Simulation summary

Task: estimate the PBEsol result for tetragonal intermetallic NbNiCo2 [P4/mmm].
Answer: net magnetization 0.18 μB/atom

Q: What does PBE+U give for rhombohedral LiCr3Mn2O8 (lithium chromium manganese oxide) [R-3m]?
A: The net magnetization is 1.21 μB/atom.

Task: estimate the PBE+U result for rhombohedral Li4BiFe3O8 (lithium bismuth iron oxide) [R-3m].
Answer: net magnetization 0.31 μB/atom

Task: estimate the revPBE result for tetragonal Sr2MnNiO6 (strontium manganese nickel oxide) [P4/mmm] (remark: doubtful).
Answer: net magnetization 0.26 μB/atom